Computed values

phonons at Γ and the response to a field (r²SCAN+rVV10) predicts that ordered SnSe$_{0.75}$S$_{0.25}$ (Pm) (temperature: 600, bands: hse06, carriers: holes, doping: 19) has a static dielectric constant used in AMSET of 30.1 and an effective PO phonon energy ħω_PO of 23 meV.